Calculated properties

When hexagonal MoC(10-10) on a rhombohedral RbErO2(0001) substrate is calculated with r2SCAN+rVV10 with HSE06 band edges (remark: this method failed a lab check: a barrier's change between two metals on one substrate; 4f levels left out), the electron barrier is 4.37 eV and the hole barrier is 0.72 eV.
We ran r2SCAN with HSE06 band edges on Sr on AlSb(110) (remark: this method failed a lab check: a barrier's change between two contacts on one III–V crystal; this method failed a lab check: a barrier's change between two nitrides or other such compounds on Si or Ge) and found that its electron barrier is 0.67 eV and its hole barrier is 0.90 eV.
When I-4 Ni3P(110) on Pnma SnS(100) is calculated with r2SCAN+rVV10 (remark: this method failed a lab check: work of separation), the work of separation is 1.17 J/m².
We ran r2SCAN with HSE06 band edges on a LaTc gate electrode on a-Al2O3 (remark: a learned potential made the glass; doubtful) and found that its hole barrier is 5.059 eV.
We ran r2SCAN with HSE06 band edges on the AlGaN2(10-10)/Mo3Ge interface (remark: this method failed its lab check) and found that its electron barrier is 1.82 eV and its hole barrier is 2.36 eV.
When Mo(110) on AlN(10−10) (wurtzite structure) is calculated with r2SCAN+rVV10 (remark: this method failed its lab check), the work of separation is 3.05 J/m², the work of adhesion (at most twice the metal's surface energy) is 3.05 J/m² and the contact angle is 95 degrees.
When hexagonal Hf(0001) on a cubic GaP(110) substrate is calculated with r2SCAN+rVV10 with HSE06 band edges (remark: this method failed a lab check: a barrier's change between two metals on one substrate), the electron barrier is 1.08 eV and the hole barrier is 1.13 eV.
When a Mn gate electrode on a-ZrO2 is calculated with DFT (r2SCAN) (remark: a learned potential made the glass; this method failed a lab check: effective work function on HfO₂), the effective work function is 4.204 eV.